Simulation summary

r²SCAN predicts that ordered ZrIn₀.₈Ga₀.₂ in P4/mmm has a mean Bader charge on zirconium atoms of 0.90 e, a mean Bader charge on indium atoms of -0.86 e and a mean Bader charge on gallium atoms of -1.09 e.

r²SCAN predicts that the lanthanum gold oxide LaAuO₃ in P2₁/m has a mean Bader charge on lanthanum atoms of 2.19 e, a mean Bader charge on gold atoms of 1.13 e and a mean Bader charge on oxygen atoms of -1.11 e.

r²SCAN+rVV10 gives C₁₄H₂₄Cu₂O₁₈ in P1̄ a mean Bader charge on copper atoms of 1.28 e, a mean Bader charge on hydrogen atoms of 0.55 e, a mean Bader charge on carbon atoms of 0.48 e and a mean Bader charge on oxygen atoms of -1.24 e.

r²SCAN predicts that CrPd2Ag in P4/mmm has a mean Bader charge on chromium atoms of 0.94 e, a mean Bader charge on palladium atoms of -0.43 e and a mean Bader charge on silver atoms of -0.08 e.